Task: estimate the r2SCAN+rVV10 result for the (0 0 1) surface plane of AlCu2La2 (Immm, orthorhombic).
Answer: surface formation energy 1.11 J m-2

Task: estimate the DFT (r2SCAN) result for the (1 0 1) surface plane of CuLaBaTe3 (Pnma, orthorhombic).
Answer: surface formation energy 0.38 J m-2

Q: What does DFT (r2SCAN) give for the (0 1 1) surface plane of Ru6Ta5Li (Immm, orthorhombic)?
A: The surface formation energy is 2.46 J m-2.

Task: estimate the r2SCAN+rVV10 result for the (1 1 0) surface plane of ReYB4 (Pbam, orthorhombic).
Answer: surface formation energy 2.93 J m-2

Task: estimate the DFT (r2SCAN) result for the (21-31) surface plane of Au3Co2Hf3 (P-62m, hexagonal).
Answer: surface formation energy 1.92 J m-2

Task: estimate the DFT (r2SCAN) result for the (211) surface of Y2MgGe2 (P4/mbm).
Answer: surface formation energy 1.26 J m-2

Q: What does DFT (r2SCAN) give for the (1 0 0) surface plane of CdAg2SiSeS3 (P1, triclinic)?
A: The surface formation energy is 0.36 J m-2.

Q: What does DFT (r2SCAN) give for the (0 0 1) surface plane of Ir6Y17PrO36 (P1, triclinic)?
A: The surface formation energy is 1.28 J m-2.